| crystal | symmetry | system | theory | result |
|---|---|---|---|---|
| KNa$_2$P | Fm$\bar{3}$m | (110) slab, thickness t = 10.1 Å | HSE12s | computed smallest direct gap 0.646 eV |
| Ba$_2$InTe$_4$ | P2$_1$/m | - | r2SCAN | length of lattice vector a 8.370 angstrom; unit cell dimension b 6.833 angstrom; unit-cell parameter c 9.966 angstrom; density 5.496 g/cm³; ⟨d$_{NN}$⟩ 3.004 angstrom; lattice parameter β (conventional cell) 107.4 deg |
| Sc$_2$ZnAl$_3$ | R$\bar{3}$m | hafnium atom occupying a scandium lattice site (Hf$_{\mathrm{Sc}}$), 1 of 8 replaced | BEEF-vdW | electronic DOS in a window of about ±0.4 eV centered on the Fermi energy 0.675 states/eV per atom |
| MoReS$_4$ | Pm | - | rVV10 | mean atomic volume 18.5 Å³ per atom |
| CaY$_3$ | P6$_3$/mmc | (10$\bar{1}$1) slab, thickness t = 8.5 Å | r2SCAN | electronic DOS in a window of about ±0.2 eV centered on the Fermi energy 2.090 states/eV per atom |
| Fe$_2$Co$_3$Ga | P2/m | - | PBEsol | mean atomic volume 11.2 Å³ per atom |
| Ca$_2$PtAuN | P4/mmm | carbon atom occupying a nitrogen lattice site (C$_{\mathrm{N}}$), 1 of 8 replaced | HSE06 | substitution energy E$_{sub}$ 0.45 eV |
| Hf$_5$Nb$_3$CN$_7$ | Pm | neutral niobium vacancy (V$_{\mathrm{Nb}}$) (site 2 of 3), 32-atom simulation cell, with respect to the elemental phases | PBEsol | defect formation energy 2.38 eV |